Simulation summary

* Cr adatom on free-standing graphene with a divacancy having 4 edge C atoms substituted by O, as adsorbed: r²SCAN+rVV10 (remark: the spin state depends on the k-mesh) Hirshfeld spin moment of Cr 4.65 μB, total magnetization 5 μB